Task: estimate the hybrid DFT (HSE06) result for the C-C pair (C_{O}–C_{O}) in m-ZrO2 (charge +1, spin 1/2, on the O site with 3 Zr at a mean 2.09 Å and the O site with 3 Zr at a mean 2.09 Å, about C1 symmetry, nucleus: Zr with 6 O at 2.06 to 2.22 Å and 1 C at 2.38 Å, 2.38 Å from the atom with the most spin) (remark: hardly checked against measurements for such a metal; much of the isotropic part may be the PAW potential's error; the isotropic part is numerically unsure by about 3 MHz; the orbital term is left out, and may be large; the isotropic part lacks core polarization).
Answer: ⁹¹Zr hyperfine interaction tensor eigenvalue closest to zero 7.71 MHz, ⁹¹Zr hyperfine interaction tensor eigenvalue of second-largest magnitude 14.6 MHz and ⁹¹Zr principal hyperfine coupling constant of largest magnitude 16.5 MHz